Calculated properties

MnCuAs (Pnma) / r2SCAN / slowest spin-wave velocity v<sub>sw</sub> 17 km s⁻¹
Cs3Fe2S4 (Pnma) / r2SCAN / slowest spin-wave velocity v<sub>sw</sub> 2.2 km s⁻¹
NiVO<sub>3</sub> (P-1) / r2SCAN / slowest spin-wave velocity v<sub>sw</sub> 15 km s⁻¹
Sr<sub>2</sub>MnHfSe<sub>5</sub> (Cmc2<sub>1</sub>) / r2SCAN / slowest spin-wave velocity v<sub>sw</sub> 0.26 km s⁻¹
Zr<sub>3</sub>Co<sub>2</sub>IrGa<sub>3</sub> (P-62m) / r2SCAN / slowest spin-wave velocity v<sub>sw</sub> 44 km s⁻¹
Mg<sub>14</sub>FeVO<sub>16</sub> (P4/mmm) / r2SCAN / slowest spin-wave velocity v<sub>sw</sub> 1.7 km s⁻¹
K<sub>2</sub>CoSe<sub>2</sub> (Ibam) / r2SCAN / slowest spin-wave velocity v<sub>sw</sub> 1.7 km s⁻¹
Sc2Co3Al (R-3m) / r2SCAN / slowest spin-wave velocity v<sub>sw</sub> 5.1 km s⁻¹
YMgFe (Cmcm) / r2SCAN / slowest spin-wave velocity v<sub>sw</sub> 28 km s⁻¹
La<sub>2</sub>Mg<sub>4</sub>FeRh (Amm2) / r2SCAN / slowest spin-wave velocity v<sub>sw</sub> 13 km s⁻¹
KRu<sub>4</sub>O<sub>8</sub> (I4/m) / r2SCAN / slowest spin-wave velocity v<sub>sw</sub> 30 km s⁻¹
RhRuTaO<sub>6</sub> (P4<sub>2</sub>nm) / r2SCAN / slowest spin-wave velocity v<sub>sw</sub> 5.8 km s⁻¹